| crystal | symmetry | case | functional | remark | result |
|---|---|---|---|---|---|
| gas-phase dissociative electron attachment e⁻ + nPrCHO → nPr⁻ + HCO | - | parent molecule: butanal | r2SCAN-D4//ωB97X-D3(BJ) | not checked against measurements | thermochemical threshold energy at 0 K 3.48 eV |
| (2×2)-O/Ru(0001) (0.25 ML, hcp hollow) | - | F atom (bonded to Ru of the surface) of adsorbed atomic F, adsorbed at a surface density of 0.99 × 10¹⁴ per cm² | r2SCAN ΔSCF on r2SCAN+rVV10 geometries | not checked against measurements | core-level F 1s binding-energy shift (relative to F bonded to H in gaseous HF, after adding the adsorbate-free surface's work function) -7.12 eV; initial-state part of the F 1s shift (relative to F bonded to H in gaseous HF, after adding the adsorbate-free surface's work function) -1.21 eV; final-state (screening) part of the F 1s shift (relative to F bonded to H in gaseous HF, after adding the adsorbate-free surface's work function) -5.91 eV |
| wurtzite AlN containing 50 at.% scandium relative to total cations | - | (0001) film biaxially strained by 0%, one Al24Sc24N48 SQS, P reversal in 48 f.u., lowest path found, path unconstrained | r2SCAN+rVV10 | - | volume per cation site (at the transition state) 23.51 Å³; c/a ratio (at the transition state) 1.400; calculated band gap (at the transition state) 2.06 eV |
| Σ11 (441)/(-2-25)[1-10] asymmetric tilt grain boundary in bcc Ta | - | - | PBEsol + Landauer transport | the same calculation in r2SCAN missed its lab check; may depend on the cell's size | specific resistance 0.850 fΩ m²; mean electron reflection probability (incident from the (441) grain) 59.9 %; mean electron reflection probability (incident from the (-2-25) grain) 60.3 %; Landauer conductance per area 0.7066 ×10¹⁵ S/m² |
| phosphosilicate glass with one P to eight Si (modelled as Si32P4O74) | - | reaction Si-O + HF → Si-F + H-O of one molecule with one Si-O bond, at one 1.6 Å bond picked for a low transition state, with the attacked Si bonded to 4 O, and the leaving O to 2 Si at an angle of 147° to the bond | PBE0-D3(BJ) on r2SCAN+rVV10 geometries | the glass is a bond-switching model | calculated gap of the cell at Γ (before the molecule comes) 7.85 eV |
| amorphous Si3N4 with 4.3 NH2 and 4.3 NH per 100 Å² of surface | - | reaction N-H* + B2H6 → N-B2H5* + H2, 1.16 nm² periodic slab, gas held at 10 Pa | transition-state theory on rev-vdW-DF2//r2SCAN+rVV10 | this method missed its lab check on sticking probabilities; a higher saddle may lie on the way; its edge-sharing tetrahedra may be unusually reactive; one patch of a glass that a learned potential made; other bonds change too; the saddle may be that of another motion; the slab has a lower form; with estimated vibrations | log10 of the rate constant of the reaction from the adsorbed state in s⁻¹ (250 °C) -5.5 |
| O_i in a supercell of m-HfO2(010) between W(110) electrode slabs | - | interface 1, 1.7 Å from the electrode's surface plane, 9.4×10¹³ /cm² | DFT (PBEsol) | one site in one model; not checked against measurements | formation energy at the electrode's Fermi level (against O2 molecules) -4.88 eV |
| aqueous complexation reaction [Co(H2O)6]³⁺ + H2PO4⁻ = [Co(H2PO4)(H2O)5]²⁺ + H2O | - | ligand, in any protonation state: phosphate | ωB97M-V/C-PCM//B3LYP-D4 with no outer waters | the same calculation in ωB97M-V/SMD missed its lab check | log10 of the binding constant at 25 °C 22.3 |
| SiCl3N(C(CH3)(NCH(CH3)2))(CH(CH3)2)* → SiCl2N(C(CH3)(NCH(CH3)2))(CH(CH3)2)* + Cl* on Si-terminated NiSi2(111) | - | - | RPBE//rev-vdW-DF2 | the saddle is mainly another motion than the bond's breaking | energy of the transition state relative to the gas-phase reactant 2.44 eV |
| 2H-phase MoSe2 (P63/mmc) with 1% As-for-Se substitution (dopant concentration 3.2×10²⁰ cm⁻³) | - | layered bulk, neutral dopants in a periodic supercell, undoped r2SCAN+rVV10 lattice parameters, without SOC | r2SCAN on r2SCAN+rVV10 geometries | not checked against measurements | dopant scattering potential for holes (rms matrix element times cell volume, between states 0.44 Å⁻¹ apart and 0.25 eV from the band edge) 130 eV Å³ |
| Al2O3 (amorphous, 7.2 surface OH per nm²) | - | C atom (bonded to 2 H and 2 C; one of 2 alike) of intact adsorbed trimethyl(pyrrolidino)silane, adsorbed at a surface density of 0.90 × 10¹⁴ per cm² | HSE06 ΔSCF on r2SCAN+rVV10 geometries | not checked against measurements; one small patch, and a learned potential made the glass; the surface is metastable, as it has a lower form; a bond of the surface opens | core-level C 1s binding-energy shift (relative to C bonded to 2 H and 2 C in gaseous SiMe3(NC4H8)) 0.25 eV |
| polar Pca2₁ Hf0.5Zr0.5O2 containing La on 6.25% of cation sites together with compensating O-site vacancies on 1.56% of O sites | - | +3% biaxially strained (111) film, disorder represented by a single Hf15Zr15La2O63 SQS, concerted polarization flip along the tetragonal pathway | r2SCAN+rVV10 | not checked against measurements; the tetragonal structure is distorted; the reversed state isn't stable | barrier to reach the tetragonal phase 6.4 meV per formula unit |
| a regular O atom near the interface of amorphous Al2O3 on bixbyite In2O3(001) | - | 3.1 Å into the amorphous Al2O3 from interface 2, total charge +1, reaction: O-H → H on another O, sought towards the channel's middle | HSE06 + transition-state theory with a kT/h prefactor | one path at one site in one model; may include a change elsewhere in the stack; the products have a lower arrangement; not checked against measurements | log10 of the zero-point-corrected reverse rate per second (at 125 °C) 6.3; log10 of the zero-point-corrected reverse rate per second (at 400 °C) 9.2 |
| Br–Zr pair (neutral atoms, isolated) | - | lowest-lying state found, measured from the free-atom dissociation limit | scalar-relativistic LDA | not checked against measurements | interaction energy (1.3 Å apart) 50.86 eV; interaction energy (1.4 Å apart) 32.45 eV; interaction energy (1.5 Å apart) 19.72 eV; interaction energy (1.6 Å apart) 11.08 eV; interaction energy (1.8 Å apart) 1.244 eV; interaction energy (2 Å apart) -3.083 eV |
| pristine Pt(111) | - | C atom (in C5H5Ru; bonded to H, 2 C and Ru; one of 5 alike) of the adsorbed product of the step RuCp2 → Ru(C5H5)* + C5H5*, adsorbed at a surface density of 0.94 × 10¹⁴ per cm² | RPBE ΔSCF on r2SCAN+rVV10 geometries | not checked against measurements; the program warned about the relaxation's electronic state; the product may have lower forms | core-level C 1s binding-energy shift (relative to C bonded to H, 2 C and Ru in gaseous RuCp2, after adding the adsorbate-free surface's work function) -0.07 eV |
| Sc | P63/mmc | I1 stacking fault on (0001) | LDA on r2SCAN geometries | not checked against measurements | fault energy 64.8 mJ/m² |
| rutile TiO2–SiO2 with (100) superlattice ordering | - | 2 and 2 cation planes in turn, stress-free, space group Pmn21, the ideal rutile cell's axes | DFT-LDA | the same calculation in r2SCAN+rVV10 missed its lab check; undoped rutile TiO2 comes out much too soft | soft-mode frequency along a 302 cm-1; soft-mode frequency along b 274 cm-1; soft-mode frequency along c 150 cm-1; soft-mode share of the ionic permittivity along a 0.52; soft-mode share of the ionic permittivity along b 0.48; soft-mode share of the ionic permittivity along c 0.63 |
| InGaZnO4 (IGZO) | P2/m | complex formed by silicon on the gallium site and an oxygen monovacancy (Si_Ga–V_O), ordered-cation model, O site with local environment Ga×1, In×3, mean 2.15 Å, N↑ − N↓ equivalent to 0 μB at q = +3 and 1 μB at q = +2 | HISS | one charge is never the lowest (negative U); the pair isn't bound at some charges; such values missed their lab check | relaxation energy (charge +3, from the geometry of charge +2) 1.16 eV; Huang Rhys factor (charge +3, from the geometry of charge +2) 55; effective phonon energy (charge +3, along the +3/+2 configuration coordinate) 18 meV; effective phonon energy (charge +2, along the +3/+2 configuration coordinate) 19 meV; emission width at 0 K (hole capture at charge +2) 0.43 eV |
| gas-phase electron–SiF2(OSiH3) collision process yielding the SiF(OSiH3)⁺ fragment ion, a neutral F atom and 2 free electrons | - | - | r2SCAN-D4//ωB97X-D3(BJ) | not checked against measurements | thermochemical threshold energy at 0 K 14.05 eV |
| parallel-plate capacitor of wurtzite-type Al0.67Sc0.33N(0001) with both Al(111) plates grounded | - | 16 cation monolayers, chemically ordered with zigzag rows of the minor cation, single-domain state, abrupt contacts to fcc Al strained onto the film | PBEsol on r2SCAN+rVV10 geometries | not checked against measurements; an electrode reconstructed | out-of-plane electric field in the film (negative if it opposes the polarization) 0.4 MV/cm |
| CF3N⁻ formation by electron attachment to gas-phase CF3NO with loss of a neutral oxygen atom | - | parent molecule: trifluoronitrosomethane | r2SCAN-D4//ωB97X-D3(BJ) | not checked against measurements | thermochemical threshold energy at 0 K 2.45 eV |
| He–I pair (neutral atoms, isolated) | - | lowest-lying state found, measured from the free-atom dissociation limit | scalar-relativistic MP2 | not checked against measurements | interaction energy (0.1 Å apart) 7089.5 eV; interaction energy (0.125 Å apart) 4904.7 eV; interaction energy (0.15 Å apart) 3589.0 eV; interaction energy (0.2 Å apart) 2148.6 eV; interaction energy (0.25 Å apart) 1384.4 eV; interaction energy (0.3 Å apart) 925.9 eV |
| B-Ta2O5 | C2/c | Rh on Ta's site | DD-RSH-CAM | - | emission width at 300 K (electron capture at charge -1) 0.78 eV |
| transition state of the gas-phase reaction HfCpCl3 + HOSiH2OSiH2OH → Hf(OSiH2OSiH2OH)CpCl2 + HCl | - | singlet path; second reactant: a molecular model of a pair of neighbouring silanols; surface modeled: silica | ωB97X-D3(BJ) | another of the model's groups binds in the highest saddle, which may lie too low | H-Cl distance (forming bond) 1.35 Å; H-Cl Mayer bond order (forming bond) 0.80 |
| CH3CHC on the Si/Ti-terminated C54 TiSi2(131) surface (a < b < c setting) | - | - | rev-vdW-DF2 | - | net Bader charge on the adsorbate -1.58 e; work function change on adsorption (one adsorbate per 1.11 nm²) -0.27 eV; highest harmonic wavenumber of the adsorbate 2997 cm-1 |
| Zn at the Σ5 (210)[001] symmetric tilt grain boundary of Rh (fcc) | - | dopant on Rh site, 3.1 dopant atoms/nm² | LAK + Landauer transport | the same calculation in r2SCAN missed its lab check on pure metals' clean boundaries; may not be converged | specific resistance added to the clean boundary's 0.191 fΩ m²; specific resistance 0.492 fΩ m²; mean electron reflection probability 53.9 %; Landauer conductance per area 1.094 ×10¹⁵ S/m² |
| Si3Ge (P-4m2) with B on 4.17% of the Si sites (1.5×10²¹ cm⁻³) | - | ordered alloy, periodic array of neutral dopants, site beside 4 Si, at the undoped r2SCAN lattice, site symmetry -42m, no spin-orbit coupling | TASK on r2SCAN geometries | the same calculation in HSE06 missed its lab check; another form is close in energy, and other methods may prefer it | optical effective mass of the holes 0.344 m_e; unscreened plasma energy 2.46 eV |
| a-SiO2 in the dried state (surface concentration of free OH: 1.4/nm²) with Si sites that are strained and exposed | - | reaction B2H6 → B2H5* + H* (in which further bonds part too, opening one of the surface's Si-O bonds), 1.45 nm² periodic slab, gas held at 10 Pa | transition-state theory on rev-vdW-DF2//r2SCAN+rVV10 | this method missed its lab check on sticking probabilities; one patch of a glass that a learned potential made; other bonds change too; the slab has a lower form | log10 of the reverse rate constant in s⁻¹ (250 °C) -2.4 |
| baddeleyite-type hafnium dioxide | - | complex formed by fluorine on the oxygen site and the hydrogen interstitial (F_O–H_i), charge 0, on the O site with 3 Hf at 2.04 to 2.14 Å, atom: Hf with 1 H at 2.00 Å, 6 O at 2.08 to 2.24 Å and 1 F at 2.19 Å, 2.0 Å from the defect | r2SCAN meta-GGA | - | Bader charge of Hf (ground state) 2.60 e; change in the Bader charge of Hf (from the perfect crystal) -0.05 e |
| POCl3 adsorbed on the clean Cu(111) surface | - | coverage 1.14 per nm², reacted: split into POCl2 (on Cu) and Cl (on Cu), 1 P-Cl bond opened | r2SCAN+rVV10 | this method missed its lab check; other products may be lower | reactive adsorption energy from the gas (negative if exothermic) -2.56 eV |
| the reaction (CH3)3CN* → CH3C(CH2)(CH3)N* + H* on Mo(110) precovered with 7.1 Cl per nm² | - | 1.12 nm² cell | optB88-vdW//rev-vdW-DF2 | not checked against measurements; the layer rearranges into a higher form than its reference, and a lower one may exist | reaction energy (each species adsorbed separately) 0.62 eV |
| H interstitial in 4:1:1 (In:Ga:Zn) amorphous In-Ga-Zn oxide | - | N = 174 atoms, sample 5 | DD-PBE0 + transition-state theory with r2SCAN prefactors | a learned potential made the glass; the activation energy is too high, to judge by measurements | activation energy of the defect's diffusivity (charge +1, 100 to 400 °C) 1.29 eV; log10 of the diffusivity's Arrhenius prefactor in cm²/s (charge +1, 100 to 400 °C) -2.3 |